DFT results

With HSE06 on r²SCAN geometries, we obtain for an O atom (bonded to 1 In and 2 Ga; 2.71 Å from the defect) at an O vacancy holding one H (charge +1; as H on metal; the missing O was bonded to 1 In, 1 Ga and 2 Zn; nearest metals Zn at 1.6 Å, In at 2.2 Å, Zn at 2.6 Å, Ga at 3.1 Å and In at 3.4 Å) in amorphous InGaZnO4 (cooled at 270 K/ps) (remark: such values missed their lab check; a learned potential made the glass; includes a lasting rearrangement of the glass) a quadrupole coupling C_Q of ¹⁷O of 5.33 MHz.
Calculations on an O atom (bonded to 1 In and 2 Zn; 3.58 Å from the defect) at an O vacancy (charge 0; the missing O was bonded to 2 Ga and 1 Zn; nearest metals Ga at 1.6 Å, Ga at 1.6 Å, Zn at 2.4 Å, Zn at 3.2 Å and Zn at 3.6 Å) in amorphous phase of In-Ga-Zn-O with 1:1:2 cation stoichiometry with HSE06 on r²SCAN geometries (remark: such values missed their lab check; a learned potential made the glass) yield a quadrupole coupling C_Q of ¹⁷O of 3.81 MHz.
With DFT-r2SCAN, we obtain for an O atom (bonded to 2 Ga and 1 Zn at 1.84 to 1.98 Å) in amorphous Ga-Zn oxide (Ga:Zn = 1:1) (defect-free, quenched sample 1) (remark: such values missed their lab check; a learned potential made the glass) a quadrupole coupling C_Q of ¹⁷O of 5.73 MHz and a field-gradient asymmetry η of 0.52.
With LAK on r²SCAN geometries, we obtain for an O atom (bonded to 4 In; 3.48 Å from the defect) at an O vacancy (charge +2; the missing O was bonded to 3 In; nearest metals In at 2.5 Å, In at 2.7 Å, In at 2.8 Å, In at 2.9 Å and In at 3.6 Å) in glassy In2O3 (remark: such values missed their lab check; a learned potential made the glass) a quadrupole coupling C_Q of ¹⁷O of 2.63 MHz.
With LAK on r²SCAN geometries, we obtain for an O atom (bonded to 1 In, 1 Ga and 2 Zn; 3.82 Å from the defect) at an O vacancy holding one H (charge +1; as H on metal; the missing O was bonded to 3 Ga; nearest metals Ga at 1.8 Å, Ga at 2.3 Å, Ga at 2.8 Å, Ga at 3.0 Å and Ga at 3.1 Å) in amorphous In-Ga-Zn oxide (In:Ga:Zn = 1:4:1) (remark: such values missed their lab check; a learned potential made the glass) a quadrupole coupling C_Q of ¹⁷O of -2.72 MHz.
Calculations on an O atom (bonded to 1 In, 1 Ga and 1 Zn; 2.43 Å from the defect) at interstitial H (charge -1; as H on metal; nearest metals Zn at 1.6 Å, Zn at 1.7 Å, Ga at 2.3 Å, Zn at 2.9 Å and Zn at 3.0 Å) in amorphous phase of In-Ga-Zn-O with 1:3:6 cation stoichiometry with LAK on r²SCAN geometries (remark: such values missed their lab check; a learned potential made the glass; usually not the lowest form at this charge) yield a quadrupole coupling C_Q of ¹⁷O of 5.09 MHz.
Calculations on an O atom (bonded to 1 In and 2 Ga; 2.52 Å from the defect) at interstitial H (charge +1; as a hydroxyl; nearest metals Ga at 2.4 Å, Zn at 2.6 Å, In at 2.7 Å, Ga at 2.8 Å and In at 2.9 Å) in amorphous In-Ga-Zn oxide (In:Ga:Zn = 2:2:1) with LAK on r²SCAN geometries (remark: such values missed their lab check; a learned potential made the glass; the sign means little, as η is near 1) yield a quadrupole coupling C_Q of ¹⁷O of 4.42 MHz.
Calculations on an O atom (bonded to 1 In, 1 Ga and 2 Zn at 1.89 to 2.25 Å) in amorphous In-Ga-Zn oxide (In:Ga:Zn = 4:2:3) (defect-free, quenched sample 6) with r²SCAN with semicore states (remark: such values missed their lab check; a learned potential made the glass) yield a quadrupole coupling C_Q of ¹⁷O of 3.83 MHz.